Task: estimate the GGA-PBEsol result for MgY₂Te₄(010) surface (C2/m, #12) (film thickness 4.3 Å).
Answer: ionization potential (IP) 5.93 eV

Task: estimate the GGA-PBEsol result for monoclinic double perovskite Sr₂InNbO₆(010) surface (film thickness 5.8 Å).
Answer: ionization potential (IP) 4.96 eV

Task: estimate the PBEsol+D3(BJ) result for the (100) surface of ZnSiO3 (Pnma) (9.8 Å film).
Answer: ionization potential (IP) 6.34 eV

Q: What does r²SCAN+D3(BJ) give for a 2D sheet of MgVI₄ (P2/m, #10) (2-layer)?
A: The ionization potential (IP) is 5.29 eV.

Q: What does SG4 give for ordered GaP₀.₂As₀.₆Sb₀.₂(010) surface (Cm, #8) (film thickness 8.1 Å)?
A: The ionization potential (IP) is 4.81 eV.

Task: estimate the GGA-PBEsol result for CsLaSTe(112̄0) surface (R3m, #160) (film thickness 11.2 Å).
Answer: ionization potential (IP) 3.98 eV

Task: estimate the r²SCAN result for KCuSe(112̄0) surface (P6₃/mmc, #194) (film thickness 8.2 Å).
Answer: ionization potential (IP) 3.92 eV

Task: estimate the GGA-PBEsol result for the (100) surface of Mg3ZnO4 (Imm2) (3.5 Å film).
Answer: ionization potential (IP) 5.22 eV

Task: estimate the GGA-PBEsol result for the (010) surface of Mg2Zn2S3Te (Cm) (4.0 Å film).
Answer: ionization potential (IP) 6.18 eV

Q: What does r²SCAN+D3(BJ) give for Cu₂Ge₃O₈(100) surface (C2/m, #12) (film thickness 14.4 Å) (remark: not the ground state)?
A: The ionization potential (IP) is 6.06 eV.

Q: What does LDA+U give for the (110) surface of Sr2V2O7 (C2/m) (11.8 Å film)?
A: The ionization potential (IP) is 6.08 eV.

Q: What does N12-SX give for a (112̄0) thin film of ScTlGeCl₆ (around 10 Å in thickness, indices relative to the ordered structure's axes, outermost Cl exchanged for I)?
A: The ionization potential (IP) is 6.99 eV.

Task: estimate the HSEsol result for CaLaCuTe₃(001) surface (P2₁/m, #11) (film thickness 9.6 Å).
Answer: ionization potential (IP) 5.19 eV

Q: What does r²SCAN give for Pb₄SnSSe₄(110) surface (C2/m, #12) (film thickness 8.1 Å)?
A: The ionization potential (IP) is 4.86 eV.

Task: estimate the r²SCAN result for the (100) surface plane of ferrous sulphate (FeSO₄) (Pmn2₁, #31) (film thickness 11.9 Å) (remark: not the ground state).
Answer: ionization potential (IP) 5.35 eV

Q: What does r²SCAN+SOC give for the (010) surface of CuBSSe (Cc) (7.2 Å film)?
A: The ionization potential (IP) is 5.23 eV.

Q: What does r²SCAN give for the (110) surface plane of lithium gallium oxide (LiGaO₂) (I4̄2d, #122) (film thickness 7.9 Å)?
A: The ionization potential (IP) is 6.52 eV.

Task: estimate the GGA-PBEsol result for BiGaO₃(010) surface (Pmc2₁, #26) (film thickness 17.6 Å).
Answer: ionization potential (IP) 5.33 eV

Task: estimate the GGA-PBEsol result for the (0001) surface of CdO (P63/mmc) (9.5 Å film).
Answer: ionization potential (IP) 5.38 eV

Task: estimate the GGA-PBEsol result for ordered AlP₀.₂₅As₀.₇₅(112̄0) surface (P3m1, #156) (film thickness 4.0 Å).
Answer: ionization potential (IP) 5.81 eV

Task: estimate the HSE result for SrGaAlS₄(100) surface (P4/nbm, #125) (film thickness 11.0 Å).
Answer: ionization potential (IP) 7.12 eV

Task: estimate the r²SCAN result for CoI₂O₆(100) surface (P2₁, #4) (film thickness 10.8 Å).
Answer: ionization potential (IP) 5.35 eV

Q: What does HSE give for Sr₂RuH₆(111) surface (Fm3̄m, #225) (film thickness 13.0 Å)?
A: The ionization potential (IP) is 4.12 eV.

Q: What does rev-vdW-DF2 give for a 2D sheet of cadmium(II) chloride (CdCl₂) (R3̄m, #166) (5-layer)?
A: The ionization potential (IP) is 8.06 eV.